Calculated properties

| Crystal | Space group | Method | Remark | E_form [eV atom⁻¹] | lab value |
|---|---|---|---|---|---|
| trigonal InGa3Se4 | P3m1, no. 156 | DFT (r2SCAN) | doubtful: it includes the strain energy of another functional's geometry | -0.66 | - |
| monoclinic Sn2Ge3Si3 | Cm, no. 8 | DFT (PBE) | - | 0.10 | - |
| orthorhombic PdAg5Sn2 | Pmm2, no. 25 | PET-OMat-S (machine-learned potential) | - | -0.11 | - |
| tetragonal Ca2ScVO6 | I4/m, no. 87 | DFT (PBE) | doubtful: it includes the strain energy of another functional's geometry | -2.92 | - |
| Nb3Mo3PtAl | R3 | DFT (PBE) | - | -0.26 | - |
| orthorhombic LiGaS2 (lithium thiogallate) | Pmmm, no. 47 | DFT (PBEsol) | - | -0.63 | - |
| rhombohedral TiSn3Se8 | R-3m, no. 166 | DFT (r2SCAN) | - | -0.59 | - |
| WTaS2Te2 | P3m1 | rVV10 | doubtful: it includes the strain energy of another functional's geometry | -0.47 | - |
| 2H-SiGe | - | PW91 | - | 0.04 | - |
| trigonal Pt2S2SeTe | P3m1, no. 156 | DFT (PBE) | doubtful: it includes the strain energy of another functional's geometry | 0.07 | - |
| cubic CsOs2O6 | Fd-3m, no. 227 | TPSS | doubtful: it includes the strain energy of another functional's geometry | -1.15 | - |
| rhombohedral Eu2ZnAl3 | R-3m, no. 166 | DFT (PBEsol) | - | -0.42 | - |
| tetragonal HfZr3Si4Se4 | I4mm, no. 107 | MACE-MPA-0 (machine-learned potential) | doubtful: it relaxed to a cell whose proportions differ from the given one's by over 8% | -1.07 | - |
| Co3PbN | Pm-3m | revPBE | doubtful | 0.31 | - |
| rhombohedral CuCoNi2 | R-3m, no. 166 | DFT (PBEsol) | - | 0.01 | - |
| anatase TiO2 | I41/amd | DFT (PBEsol) | - | -3.16 | formation enthalpy = -939.7 kJ/mol (anatase, 298 K) |